tetragonal ZrTiCo6Al4 (space group I4/mmm) by GGA-PBEsol → formation energy referenced to the P4/mmm phases of TiCo3Al2 and ZrCo3Al2 21.33 meV atom⁻¹, polycrystalline Poisson's ratio ν (Hill average) 0.314, longitudinal sound velocity v_l (polycrystalline) 6.512 km s⁻¹, v_t (polycrystal) 3.389 km s⁻¹, θ_D from the mean sound velocity 489.1 K